Calculated properties

Task: estimate the harmonic transition-state theory on RPBE//rev-vdW-DF2 result for the bond scission of adsorbed MoO2I2 that gives MoOI2* and O* on molybdenum (111) (remark: a bond is so stretched that an adsorbate may be little more than its pieces; a lower minimum than the products' lies just after the saddle; it probably has a faster way to split).
Answer: log10 k_b (s⁻¹ per site, unit coverages) at 300 °C 11.2

Q: What does harmonic transition-state theory on r²SCAN+rVV10//rev-vdW-DF2 give for the dissociation of SiBr2Cl2* into SiBr2Cl* and Cl* on Si-terminated hexagonal MoSi2(10-11) (remark: the same calculation in rev-vdW-DF2 missed its lab check on barriers; the surface itself rearranges)?
A: The log10 k_b (s⁻¹ per site, unit coverages) at 300 °C is -3.9.

Q: What does harmonic transition-state theory on optB88-vdW//rev-vdW-DF2 give for the reaction hfac* + HCOOH* → Hhfac* + HCOO* on Ru(0001) (Hhfac: hexafluoroacetylacetone (enol), hfac: hexafluoroacetylacetonate) (remark: the same calculation in rev-vdW-DF2 missed its lab check on barriers)?
A: The log10 k_b (s⁻¹ per site, unit coverages) at 300 °C is 7.9.